Computed values

DFT-HSE06 predicts that potassium pentachloronitrosylruthenate(II) [Pnma] has a calculated band gap of 3.32 eV. r²SCAN+U gives Cu8FeAl15O32 [C2/m] a bulk modulus of 203 GPa. DFT-r2SCAN gives Mn₂NiS₄ [Fd-3m] a density of 4.18 g/cm³, an energy above competing phases of 3 meV/atom, a cohesive energy of 4.10 eV/atom and a states at Fermi level of 0.36 per eV per atom. the study of doping limits (r²SCAN, against HSE06's band edges) gives LaP7 [P21/c] a p-type doping limit above the valence-band top of -0.15 eV and a n-type doping limit below the conduction-band bottom of -0.49 eV. DFT-HSE06 predicts that AgAlO₄Zn₂ [I-42m] has a calculated least direct gap of 2.43 eV. r²SCAN+rVV10 gives a (-111) slab of Hg₇In₃₂Se₂₄Tc [P1] a surface energy of 0.41 J/m2. HSE06+D3 predicts that S₁₆TiW₇ [P-6m2] has a volume of 16.8 Å³/atom. DFT-r2SCAN predicts that a (401) slab of Fe₃Si₂Zr [C2/m] has a surface energy of 2.00 J/m2. DFT-r2SCAN predicts that a (110) slab of AsBi₂Pd₃ [Cmc2₁] has a work function of 4.19 eV. DFT-r2SCAN predicts that La₂Ni [C2/m] has a bulk modulus of 33 GPa. DFT-r2SCAN predicts that AlCo₃Fe₂ [Cmmm] has a formation energy of -0.33 eV/atom. r²SCAN+rVV10 predicts that boron carbide [Cm] has a net magnetic moment of 0.00 μB/atom. r²SCANh predicts that CrGe15Te8Se8 [P1] has a volume of 25.7 Å³/atom. DFT-r2SCAN gives a neutral Se monovacancy in Bi₂Se₆Sn₃ [R-3m] (Se-rich) a formation energy of 1.73 eV. DFT-r2SCAN predicts that barium bismuthate [R3] has a density of 7.20 g/cm³, an energy above competing phases of 90 meV/atom and a cohesive energy of 4.45 eV/atom. As measured, BaBiO3 (orthorhombic) has a density of 7.88 g/cm³. DFT-r2SCAN predicts that AgN₈Ti₁₅ [Cm] (no spin) has a volume of 12.4 Å³/atom. DFT-r2SCAN gives a (103) slab of LaMn₂Si₂ [I4/mmm] a surface energy of 1.17 J/m2. r²SCAN+rVV10 gives As₇Bi₂₄OsS₄₈ [P1] a formation energy of -0.33 eV/atom. r²SCAN+rVV10 gives Ce3SbAs2 [Immm] (remark: the magnetic order is undecided) a largest atomic moment of 0.97 μB, a magnetisation of 0.00 T, a size of the spin polarisation at Fermi level of 0.00 % and a lead of parallel spins over the best other order of -1 meV per magnetic atom. HSE06+D3 predicts that BaSn2Br6 [P21/c] has a calculated least direct gap of 3.86 eV, a calculated band gap with spin-orbit coupling of 3.70 eV, a density of 5.07 g/cm³ and an energy above competing phases of 3 meV/atom. DFT-r2SCAN predicts that lautite (AsCuS) [Pnma] has an elongation of the equilibrium shape of 1.02, a flatness of the equilibrium shape of 1.112, a share of the equilibrium shape on its main form of face of 23 %, a mean surface energy of the equilibrium shape of 0.47 J/m², a formation energy of a 5 nm particle of -0.167 eV per atom and a sphericity of the equilibrium shape of 0.95. r²SCAN+rVV10 predicts that the (12-1) surface of Sc2Ge2O7 [P21/m] has a surface energy of 1.28 J/m2. DFT-HSE06 predicts that Fe₄O₁₆Rh₃RuZn₄ [C2/m] has a net magnetic moment of 0.04 μB/atom. DFT-r2SCAN gives O₈Ti₅ [P1] a volume of 10.5 Å³/atom.